First-principles data

Formula & Symmetry & System & Functional & Remark & Workfunction [eV] & measured \\
\hline
CoPt2 & I4/mmm & (100) surface, 6.7 Å film & r2SCAN meta-GGA & - & 4.77 & - \\
trigonal BiF$_{6}$Fr$_{2}$ & P$\bar{3}$m1 & (10$\bar{1}$0) face, 11.4 Å film & r2SCAN+SOC & - & 5.06 & - \\
orthorhombic Pd$_{11}$V & Cmmm & (010) face, 11.6 Å film & r2SCAN+SOC & - & 4.89 & - \\
monoclinic Pt$_{3}$Si & C2/m & (110) face, 13.6 Å film & DFT (PBEsol) & - & 5.51 & - \\
HfNb2Mo8 & C2/m & (110) surface, 9.3 Å film & r2SCAN+rVV10+SOC & - & 3.82 & - \\
MgPtAs & F-43m & (110) surface, 10.7 Å film & r2SCAN+SOC & - & 4.32 & - \\
rhombohedral Pd$_{3}$Sc$_{2}$Sn$_{2}$ & R3m & (11$\bar{2}$0) face, 9.1 Å film & HSE06 hybrid DFT & - & 3.95 & - \\
trigonal AgIn$_{2}$Ni$_{2}$ & P$\bar{3}$m1 & (10$\bar{1}$0) face, 11.2 Å film & r2SCAN+rVV10 & - & 4.38 & - \\
hexagonal AlCu$_{2}$Hf & P6$_{3}$/mmc & (10$\bar{1}$0) face, 7.2 Å film & BEEF-vdW & - & 4.19 & - \\
orthorhombic AgCa$_{6}$Pt$_{5}$ & Cmmm & (010) face, 7.3 Å film & r2SCAN meta-GGA & doubtful & 3.00 & - \\
hcp Ca & - & (0001) face, 9.6 Å film & optB86b-vdW & - & 3.12 & Ca (Fm-3m): work function 2.8 eV (polycrystal) \\
monoclinic CuNbTe$_{2}$ & P2$_{1}$/m & (001) face, 13.8 Å film & r2SCAN meta-GGA & - & 4.24 & - \\
orthorhombic Ni$_{2}$P$_{3}$Ti$_{4}$ & Amm2 & (010) face, 5.4 Å film & HSE06 hybrid DFT & - & 3.53 & - \\
monoclinic Cu$_{2}$In$_{2}$Sb & C2/m & (100) face, 12.8 Å film & DFT (PBEsol) & - & 4.12 & - \\
monoclinic Al$_{4}$Mg$_{2}$Sr$_{3}$ & C2/m & (010) face, 9.6 Å film & HSE06 hybrid DFT & - & 3.25 & - \\
trigonal Al$_{6}$CoCu$_{3}$ & P3m1 & (11$\bar{2}$0) face, 6.1 Å film & WC & - & 4.48 & - \\
trigonal Co$_{3}$Si$_{2}$ & P$\bar{3}$m1 & (10$\bar{1}$0) face, 9.7 Å film & DFT (PBEsol) & - & 4.68 & - \\
hexagonal CGaZr$_{2}$ & P6$_{3}$/mmc & (11$\bar{2}$0) face, 8.2 Å film & r2SCAN meta-GGA & - & 2.91 & - \\
tetragonal AlCo$_{8}$ & I4/mmm & (101) face, 9.4 Å film & r2SCAN meta-GGA & - & 4.38 & - \\
tetragonal Nb$_{5}$Se$_{2}$ & I4/mmm & two-dimensional structure, 1 layer & rVV10 & - & 4.22 & - \\
monoclinic FrPbSb & C2/m & (010) face, 9.2 Å film & r2SCAN meta-GGA & - & 2.97 & - \\
tetragonal Ca$_{3}$CuN$_{2}$O & P4/mmm & (110) face, 12.3 Å film & BEEF-vdW & - & 3.60 & - \\
orthorhombic As$_{2}$BaIr & Cmcm & (001) face, 4.5 Å film & HSEsol & doubtful & 2.92 & - \\
rhombohedral Ag$_{7}$Cu$_{2}$ & R$\bar{3}$ & (10$\bar{1}$1) face, 8.3 Å film & DFT (PBEsol) & - & 4.28 & - \\
hexagonal CoFe$_{2}$ & P$\bar{6}$m2 & (11$\bar{2}$0) face, 6.1 Å film & DFT (PBEsol) & doubtful & 4.30 & - \\
orthorhombic GeNb$_{2}$Ni$_{2}$Si & Pmc2$_{1}$ & (010) face, 7.1 Å film & r2SCAN meta-GGA & - & 4.22 & - \\
orthorhombic CaLaSi$_{2}$ & Cmcm & (001) face, 16.4 Å film & optB86b-vdW & - & 3.85 & - \\
RhV & - & (001)-cut slab, about 13 Å thick (on the ordered crystal's own axes) & v2-sregTM & - & 4.88 & - \\
tetragonal CoGeZr & P4/nmm & (001) face, 19.2 Å film & TM & - & 3.07 & - \\
Nb2W2Mo & Fmm2 & (110) surface, 6.5 Å film & HSE06 hybrid DFT & - & 3.92 & - \\
tetragonal Nb$_{3}$Pd$_{2}$ & I4/mmm & (101) face, 5.5 Å film & r2SCAN meta-GGA & - & 4.26 & - \\
monoclinic Al$_{6}$CuRu$_{2}$ & C2/m & (100) face, 8.4 Å film & DFT (PBEsol) & - & 3.89 & - \\